Computed values

| Compound | Symmetry | Case | Method | Remark | Result |
|---|---|---|---|---|---|
| Ge | Fd-3m | coherent twin boundary on (111), with 2×10²⁰ free holes per cm³ | HSE06 on r2SCAN geometries | not checked against measurements; the cell has little or no gap | fault energy per unit area 30.1 mJ/m² |
| amorphous In-Ga-O with In:Ga = 2:1 | - | O atom (bonded to 3 In and 1 Ga; 2.69 Å from the defect) at interstitial H (charge -1; as a hydroxyl; nearest metals In at 2.4 Å, In at 2.6 Å, In at 2.7 Å, In at 2.8 Å and Ga at 3.1 Å) | DFT (r2SCAN) | such values missed their lab check; a learned potential made the glass; metals trap two of the electrons, and in HSE06 such forms are almost never as stable as charge +1; the sign means little, as η is near 1 | nuclear quadrupole coupling constant C_Q of ¹⁷O 1.04 MHz; asymmetry parameter of the nuclear quadrupole interaction 0.93 |